SevenNet-0 (machine-learned potential) gives Pb2MgHgS4 [Pmm2] a formation energy of -0.58 eV/atom.
MACE-MPA-0+D3(BJ) (machine-learned potential) gives Pd4Te3SeBr8 [Cm] a formation energy of -0.52 eV/atom.
PBE gives Lu3Ni2Cd2Ga4 [Pmmn] a formation energy of -0.36 eV/atom.
MACE-MPA-0 (machine-learned potential) gives Au3Ga [Immm] (remark: doubtful: it relaxed to a cell whose proportions differ from the given one's by over 8%) a formation energy of -0.09 eV/atom.
PBEsol predicts that CoNiCu4Al4 [Cm] has a formation energy of -0.21 eV/atom.
rev-vdW-DF2 gives ScInSe3 [R3m] a formation energy of -1.10 eV/atom.
LDA gives MnNi5Ga2 [I4/mmm] (remark: not the ground state; doubtful: it includes the strain energy of another functional's geometry) a formation energy of -0.18 eV/atom.
r²SCAN gives Co2AlInO8 [P-1] a formation energy of -1.46 eV/atom.
HSE06 gives Pb2MgZnTe4 [Pmmm] (remark: doubtful: it includes the strain energy of another functional's geometry) a formation energy of -0.43 eV/atom.
revTPSS gives Sn2Hg3Se2Te3 [C2/m] (remark: doubtful: it includes the strain energy of another functional's geometry) a formation energy of -0.19 eV/atom.
PBEsol predicts that CsTlNaYCl6 [F-43m] has a formation energy of -1.96 eV/atom.
r2SCAN+rVV10 predicts that VTaCSe2 [P3m1] has a formation energy of -0.84 eV/atom.
AM05 predicts that VRuCoAg [Pmmm] has a formation energy of 0.22 eV/atom.
r²SCAN predicts that RuSn2 [P4/mmm] has a formation energy of -0.07 eV/atom.
PBEsol predicts that La2MoO2 [I4/mmm] (remark: doubtful: a missing or small moment may come from starting with too little spin, or none) has a formation energy of -1.41 eV/atom.
MACE-MPA-0+D3(BJ) (machine-learned potential) predicts that scandium tantalate (ScTaO4) [P1] has a formation energy of -3.37 eV/atom.